Simulation summary

Calculations on Cu interstitial at the Al-core 90° Shockley partial dislocation in cubic AlAs (F-43m) (Burgers vector 1/6⟨112⟩, line along ⟨110⟩, glide plane (111), core structure: glide set, with the double-period reconstruction, one defect per 16.1 Å of line) with r2SCAN yield a distance from Cu to its nearest atom (at the core, charge +1) of 2.39 Å, a Löwdin charge of Cu (at the core, charge +1) of 0.76 e, a distance of its best site from the core's centre (charge +1) of 1.4 Å and an excess Voronoi volume of its best site in the clean core (charge +1) of 0.8 %.